First-principles data

When rhombohedral Sc$_{2}$AsPO$_{6}$ (space group R3m, #160) is calculated with hybrid DFT (HSE06), the calculated E$_{gap}$ is 4.97 eV.
We ran TM on orthorhombic Ba$_{2}$LiAg$_{3}$In$_{2}$Ge$_{2}$ (space group Pmm2, #25) (remark: doubtful: it includes the strain energy of another functional's geometry) and found that its formation energy per atom is -0.27 eV per atom.